| Crystal | Case | Theory | Remark | Result |
|---|---|---|---|---|
| cyclo[CCHCHCHCHCH]_ads → cyclo[CCCHCHCHCH]_ads + H_ads at the molybdenum (321) surface | - | harmonic transition-state theory on RPBE//rev-vdW-DF2 | - | log10 of the forward rate constant in s⁻¹ (200 °C) 9.2; log10 of the forward rate constant in s⁻¹ (300 °C) 10.0; log10 of the forward rate constant in s⁻¹ (400 °C) 10.5; log10 of the backward rate constant in s⁻¹ (300 °C, per site at unit coverages) 3.5 |
| elementary step Hf(NH)Cl* → Hf(NH)* + Cl* at the Hf/N-terminated (100) surface of HfN | - | harmonic transition-state theory on optB88-vdW//rev-vdW-DF2 | the same calculation in rev-vdW-DF2 missed its lab check on barriers; the program warned about an electronic state | log10 of the forward rate constant in s⁻¹ (200 °C) 2.7; log10 of the forward rate constant in s⁻¹ (300 °C) 4.4; log10 of the forward rate constant in s⁻¹ (400 °C) 5.7; log10 of the backward rate constant in s⁻¹ (300 °C, per site at unit coverages) 10.6 |
| the reaction WOI2* → WI2* + O* on Si-terminated tetragonal WSi2(112) | - | harmonic transition-state theory on rev-vdW-DF2 | this method missed its lab check on barriers; the surface itself rearranges; the saddle has no imaginary mode on a rigid slab; the barrier may be too low, as DFT didn't follow the whole path | log10 of the forward rate constant in s⁻¹ (200 °C) 6.8; log10 of the forward rate constant in s⁻¹ (300 °C) 7.9; log10 of the forward rate constant in s⁻¹ (400 °C) 8.6; log10 of the backward rate constant in s⁻¹ (300 °C, per site at unit coverages) 3.7 |
| reaction Ir(C2H4)2(Cp)* + O* → Ir(cyclo[CCHCHCHCH])(C2H4)2* + OH* on Ir(211) | - | harmonic transition-state theory on r2SCAN+rVV10//rev-vdW-DF2 | the same calculation in rev-vdW-DF2 missed its lab check on barriers | log10 of the forward rate constant in s⁻¹ (200 °C, per site at unit coverages) 2.6; log10 of the forward rate constant in s⁻¹ (300 °C, per site at unit coverages) 4.6; log10 of the forward rate constant in s⁻¹ (400 °C, per site at unit coverages) 6.0; log10 of the backward rate constant in s⁻¹ (300 °C, per site at unit coverages) -13.8 |
| surface reaction Ru(C<sub>2</sub>H<sub>5</sub>)(CO)<sub>2</sub>_ads → Ru(C<sub>2</sub>H<sub>5</sub>)(CO)_ads + CO_ads over Ru(10-11) | - | harmonic transition-state theory on optB88-vdW//rev-vdW-DF2 | the same calculation in rev-vdW-DF2 missed its lab check on barriers | log10 of the forward rate constant in s⁻¹ (200 °C) 12.2; log10 of the forward rate constant in s⁻¹ (300 °C) 12.3; log10 of the forward rate constant in s⁻¹ (400 °C) 12.4; log10 of the backward rate constant in s⁻¹ (300 °C, per site at unit coverages) 10.3 |
| surface step SiBr(ads) → Br(ads) + Si(ads) on Mo<sub>3</sub>Si(110) with Si termination | - | harmonic transition-state theory on r2SCAN+rVV10//rev-vdW-DF2 | the same calculation in rev-vdW-DF2 missed its lab check on barriers; the saddle is mainly another motion than the bond's breaking | log10 of the forward rate constant in s⁻¹ (200 °C) 9.4; log10 of the forward rate constant in s⁻¹ (300 °C) 10.0; log10 of the forward rate constant in s⁻¹ (400 °C) 10.4; log10 of the backward rate constant in s⁻¹ (300 °C, per site at unit coverages) 7.9 |
| dissociation of Al(acac)I* into Al(acac)* and I* on Al/Rh-terminated RhAl(110) | acac: acetylacetonate | harmonic transition-state theory on r2SCAN+rVV10//rev-vdW-DF2 | the same calculation in rev-vdW-DF2 missed its lab check on barriers; a pose with a barely broken bond is lower; an earlier saddle may be higher | log10 of the forward rate constant in s⁻¹ (200 °C) 13.0; log10 of the forward rate constant in s⁻¹ (300 °C) 13.1; log10 of the forward rate constant in s⁻¹ (400 °C) 13.0 |
| reaction Ni(tmeda)Cl2* → NiCl2* + tmeda* on Ni/Si-terminated NiSi(111) | tmeda: tetramethylethylenediamine | harmonic transition-state theory on optB88-vdW//rev-vdW-DF2 | the same calculation in rev-vdW-DF2 missed its lab check on barriers; the path may rise further; it probably has a faster way to split; only an estimate, as no saddle converged | log10 of the forward rate constant in s⁻¹ (200 °C) 8.5; log10 of the forward rate constant in s⁻¹ (300 °C) 9.1; log10 of the forward rate constant in s⁻¹ (400 °C) 9.6; log10 of the backward rate constant in s⁻¹ (300 °C, per site at unit coverages) -2.1; log10 of the reaction probability per collision from the gas (300 °C) 0.0 |
| CF<sub>2</sub>C(O)O* → CFC(O)O* + F* on Rh(211) | - | harmonic transition-state theory on r2SCAN+rVV10//rev-vdW-DF2 | the same calculation in rev-vdW-DF2 missed its lab check on barriers; the slab's lower magnetic state isn't used | log10 of the forward rate constant in s⁻¹ (200 °C) 5.3; log10 of the forward rate constant in s⁻¹ (300 °C) 6.7; log10 of the forward rate constant in s⁻¹ (400 °C) 7.6; log10 of the backward rate constant in s⁻¹ (300 °C, per site at unit coverages) -0.6 |
| splitting of adsorbed MoF<sub>4</sub> into adsorbed MoF<sub>3</sub> and one fluorine adatom on the silicon-terminated (10-11) plane of hexagonal MoSi<sub>2</sub> | - | harmonic transition-state theory on rev-vdW-DF2 | this method missed its lab check on barriers; the surface itself rearranges | log10 of the forward rate constant in s⁻¹ (200 °C) 10.5; log10 of the forward rate constant in s⁻¹ (300 °C) 11.1; log10 of the forward rate constant in s⁻¹ (400 °C) 11.5 |
| the reaction Ru(C6H6)(chd)* → Ru(chd)* + C6H6* on Al-terminated RuAl(100) | chd: 1,3-cyclohexadiene | harmonic transition-state theory on RPBE//rev-vdW-DF2 | only an estimate, as no saddle converged; the reactant is unbound in this method, so this means little | log10 of the forward rate constant in s⁻¹ (200 °C) -3.7; log10 of the forward rate constant in s⁻¹ (300 °C) -0.8; log10 of the forward rate constant in s⁻¹ (400 °C) 1.2 |
| SiHF<sub>2</sub>(ads) → SiF<sub>2</sub>(ads) + H(ads) on Si-terminated CoSi<sub>2</sub>(111) | - | harmonic transition-state theory on optB88-vdW//rev-vdW-DF2 | the same calculation in rev-vdW-DF2 missed its lab check on barriers | log10 of the forward rate constant in s⁻¹ (200 °C) 8.6; log10 of the forward rate constant in s⁻¹ (300 °C) 9.2; log10 of the forward rate constant in s⁻¹ (400 °C) 9.7; log10 of the backward rate constant in s⁻¹ (300 °C, per site at unit coverages) 8.7 |
| the reaction SiH4* + Cl* → SiH3* + HCl* on Si-terminated NbSi2(10-12) | - | harmonic transition-state theory on r2SCAN+rVV10//rev-vdW-DF2 | the same calculation in rev-vdW-DF2 missed its lab check on barriers; only an estimate, as no saddle converged | log10 of the forward rate constant in s⁻¹ (200 °C, per site at unit coverages) -1.0; log10 of the forward rate constant in s⁻¹ (300 °C, per site at unit coverages) 1.6; log10 of the forward rate constant in s⁻¹ (400 °C, per site at unit coverages) 3.5; log10 of the backward rate constant in s⁻¹ (300 °C, per site at unit coverages) 10.7 |
| elementary step SiClI* → SiCl* + I* at the Co/Si-terminated (100) surface of CoSi | - | harmonic transition-state theory on optB88-vdW//rev-vdW-DF2 | the same calculation in rev-vdW-DF2 missed its lab check on barriers | log10 of the forward rate constant in s⁻¹ (200 °C) 10.5; log10 of the forward rate constant in s⁻¹ (300 °C) 10.9; log10 of the forward rate constant in s⁻¹ (400 °C) 11.1; log10 of the backward rate constant in s⁻¹ (300 °C, per site at unit coverages) 11.0 |
| splitting of cyclo[CH(SiCl)CHCHCHCH] into cyclo[CH(Si)CHCHCHCH] and atomic chlorine on silicon-terminated PtSi(011) (all species adsorbed, axes b < a < c) | - | harmonic transition-state theory on rev-vdW-DF2 | this method missed its lab check on barriers; only an estimate, as no saddle converged | log10 of the forward rate constant in s⁻¹ (200 °C) 7.8; log10 of the forward rate constant in s⁻¹ (300 °C) 8.6; log10 of the forward rate constant in s⁻¹ (400 °C) 9.2; log10 of the backward rate constant in s⁻¹ (300 °C, per site at unit coverages) 6.7 |
| the reaction SiHOH* → SiOH* + H* on Ru/Si-terminated CsCl-type RuSi(110) | - | harmonic transition-state theory on rev-vdW-DF2 | this method missed its lab check on barriers | log10 of the forward rate constant in s⁻¹ (200 °C) 6.8; log10 of the forward rate constant in s⁻¹ (300 °C) 7.9; log10 of the forward rate constant in s⁻¹ (400 °C) 8.7; log10 of the backward rate constant in s⁻¹ (300 °C, per site at unit coverages) 6.8 |